GGA-PBEsol gives GaHSiSr (#156) a B0 of 56 GPa.

r²SCAN+D4 gives zinc-blende CdTe (F-43m) a calculated smallest valence-to-conduction band gap at the same k-point of 1.198 eV. In experiments on it, the band gap is 1.5 eV (bulk).